| compound | symmetry | case | functional | remark | result |
|---|---|---|---|---|---|
| Ba2CdZnO2S2 | P3m1 | (11-20) surface, 8.2 Å film | hybrid DFT (HSE06) | - | computed E_gap 3.38 eV |
| TaSnS2Se2 | P-3m1 | neutral Se vacancy, 24-atom cell, from the pure elements | MACE-MPA-0 (machine-learned potential) | doubtful: it includes the strain energy of another functional's geometry | E_f 1.87 eV |
| Bi2SSeI2 | - | point defect Br_I (site 2 of 2) in a sheet, 1 in 12 | DFT-PBEsol | doubtful | ionisation energy 6.06 eV |
| Ru2Ir9Ni | P4/mmm | neutral point defect V_Ni, 48-atom cell | DFT-PBEsol | - | density of states within about 0.4 eV of the Fermi energy 0.975 states/eV per atom |
| Nb5Ge | Cmmm | neutral point defect V_Ge, 24-atom cell, Ge-rich | r2SCAN+SOC | doubtful: it includes the strain energy of another functional's geometry | E_f 3.48 eV |
| Rh3Ga | Pm-3m | (111) surface, 6.6 Å film | DFT (r2SCAN) | - | electron work function 4.88 eV |
| ScCoH3 | Cmcm | (100) surface, 5.2 Å film | DFT (LDA) | - | density of states within about 0.2 eV of the Fermi energy 0.425 states/eV per atom; spin polarisation near the Fermi level 10.96 %; largest single-site spin moment (m_max) 0.680 μB |
| CaCo3B2 | P6/mmm | neutral point defect V_B, 36-atom cell, from the pure elements | hybrid DFT (HSE06) | doubtful: it includes the strain energy of another functional's geometry | E_f 3.00 eV |